ReMoS₄ (space group P-6m2, hexagonal), at 0.5 GPa
functional: LDA
density of states within about 0.2 eV of the Fermi energy: 0.629 states/eV per atom
maximum site-projected spin moment: 0.000 μ_B

CuMnHf₄ (space group P4/mmm, tetragonal)
functional: PBEsol
density of states within about 0.2 eV of the Fermi energy: 1.282 states/eV per atom
spin polarization P close to the Fermi level: -19.46 %
maximum site-projected spin moment: 0.350 μ_B

NiBa₄ (space group Pm-3m, cubic)
functional: r2SCAN+SOC
density of states within about 0.2 eV of the Fermi energy: 0.790 states/eV per atom

TiCo₂Mo (space group I-4m2, tetragonal), at 10 GPa
functional: r2SCAN
density of states within about 0.2 eV of the Fermi energy: 0.906 states/eV per atom
⟨vF⟩: 2.816 10⁵ m/s
relative enthalpy ΔH vs. the I4/mmm polymorph: 66.67 meV atom⁻¹